Calculated properties

Crystal  Symmetry  System  experiment  Method  Energy of formation [eV/atom]
Sb₈Te₉  R-3m  -  -  r²SCAN+D4  -0.1
InCd₁₁  Amm2  -  -  DFT-r2SCAN  0.0
Sc4SnS2  Cmcm  -  -  DFT-r2SCAN  -1.5
MoP2O7  C2  -  -  r²SCAN+U  -2.3
Cu2ZnGeTe4  I-42m  no spin  -  r²SCAN+rVV10  -0.2
MnSi₂ (manganese disilicide)  P4/mmm  -  -  DFT-r2SCAN  -0.2
ordered Hf₀.₅Zr₀.₅O₂  P-1  -  -  DFT-r2SCAN  -3.8
SnBi₂Se₄  R-3m  -  -  rev-vdW-DF2  -0.4
DySCl  P2₁/c  -  -  r²SCAN+rVV10  -2.6
Ni₈Co₂Mn  C2/m  -  -  DFT-r2SCAN  -0.1
InNi₆Ta  P4/mmm  -  -  r²SCAN+rVV10  -0.2
Hg8Bi  I4/mmm  -  -  r²SCAN+rVV10  0.1
Y2PdSb2  P63mc  -  -  DFT-r2SCAN  -1.3
La₅B₂N₆  C2/m  -  -  r²SCAN+rVV10  -1.6
NiMgSi₂  P2₁/m  -  -  DFT-r2SCAN  -0.3
Sn₂MgAs₂  Cmc2₁  -  -  r²SCAN+rVV10  -0.2
AlNb₄C₂  Cmcm  -  -  DFT-r2SCAN  -0.6
V4O7  P-1  -  formation enthalpy -631 kcal/mol, or -2.49 eV/atom (298 K)  DFT-r2SCAN  -2.7
ZnSr₂Li₂  C2/c  -  -  r²SCAN+rVV10  0.0
α-aluminum(III) oxide  R-3c  -  formation enthalpy -399 kcal/mol, or -3.46 eV/atom (α, 298 K)  r²SCANh  -3.3
Heusler Ni2MnSb  Fm-3m  -  -  DFT-r2SCAN  -0.2
WNb₃  Fm-3m  -  -  DFT-r2SCAN  0.0
PbSb2O6-type strontium metaantimonate  -  -  -  DFT-r2SCAN  -2.1
Li₂Rb₂SiO₄  P-1  -  -  DFT-r2SCAN  -2.4